Computed values

r²SCAN+D4 predicts that diphosphorus triselenide (P2Se3) (C2/m) has a formation enthalpy of 0.02 eV per atom. DFT (PBE) predicts that MgCdZn2O4 (I4/mmm) has a formation enthalpy of -1.63 eV per atom. MACE-MPA-0 (machine-learned potential) predicts that AgAu7Zn8 (Pm-3m) has a formation enthalpy of -0.19 eV per atom. r2SCAN meta-GGA predicts that LaScAl2O6 (Imm2) has a formation enthalpy of -3.57 eV per atom. MACE-MPA-0 (machine-learned potential) predicts that FeCo2NiPd4 (Pm) has a formation enthalpy of 0.03 eV per atom. DFT (PBEsol) gives trinickel disulphide (Ni3S2) (R32) (remark: doubtful: it includes the strain energy of another functional's geometry) a formation enthalpy of -0.45 eV per atom. In experiments on it, the formation enthalpy is -48.5 kcal/mol (heazlewoodite). r2SCAN meta-GGA predicts that TiNb5C3N3 (Cm) has a formation enthalpy of -1.05 eV per atom. r²SCAN+D3(BJ) gives a two-dimensional crystal of W3MoS7Te (Cm) (number of layers: 1) a formation enthalpy of -0.79 eV per atom.